{"formula": "GaP:Mg ([Mg] = 4×10¹⁶ cm⁻³, ε = −0.4%)", "xc": "VASP (r2SCAN)", "binding energy [meV]": 47.6, "root mean square (RMS) radius [nm]": 2.42, "freeze-out temperature [K]": 140}
{"formula": "SiC:P ([P] = 1.2×10¹⁶ cm⁻³, ε = +0.44%)", "xc": "effective-mass theory with HSE06 parameters and dopant level", "binding energy [meV]": 43.3, "root mean square (RMS) radius [nm]": 3.02}
{"formula": "GaP with 1×10¹³ cm⁻³ Be at +0.6% strain", "xc": "VASP (PBEsol)", "binding energy [meV]": 43.0, "root mean square (RMS) radius [nm]": 2.59, "freeze-out temperature [K]": 49.7}
{"formula": "InP with 4×10¹³ cm⁻³ Cd at +0.6% strain", "xc": "VASP (PBEsol)", "binding energy [meV]": 36.1, "root mean square (RMS) radius [nm]": 2.81}
{"formula": "+0.315%-strained InP with beryllium doping of 2×10¹³ cm⁻³", "xc": "VASP (r2SCAN)", "binding energy [meV]": 37.0, "root mean square (RMS) radius [nm]": 2.78, "freeze-out temperature [K]": 46.0}
{"formula": "InP with 1.2×10¹⁵ cm⁻³ Zn at +0.52% strain", "xc": "effective-mass theory with HSE06 parameters and dopant level", "binding energy [meV]": 36.8, "root mean square (RMS) radius [nm]": 2.73}
{"formula": "+0.35%-strained GaAs with silicon doping of 1×10¹³ cm⁻³", "xc": "VASP (r2SCAN)", "binding energy [meV]": 25.0, "root mean square (RMS) radius [nm]": 3.87, "freeze-out temperature [K]": 32.8}
{"formula": "AlAs with 5×10¹⁶ cm⁻³ Be at −0.3% strain", "xc": "VASP (PBEsol)", "binding energy [meV]": 76.8, "root mean square (RMS) radius [nm]": 1.74, "freeze-out temperature [K]": 195}
{"formula": "Ga-doped Si (3×10¹³ cm⁻³) under +0.52% strain", "xc": "effective-mass theory with HSE06 parameters and dopant level", "binding energy [meV]": 43.1}